Calculated properties

DFT (r2SCAN) run on tetragonal AuSr₃ in P4/mmm, no. 123 finished: free-carrier plasma frequency = 2.96 eV, square root of the mean-square Fermi velocity = 5.10 ×10⁵ m/s, figure of merit ρ_0λ = 29.9 ×10⁻¹⁶ Ω m², lowest plasma frequency ω_p = 2.51 eV, maximum plasma energy ħω_p = 3.16 eV, resistivity scaling figure of merit ρλ for the best axis = 26.0 ×10⁻¹⁶ Ω m²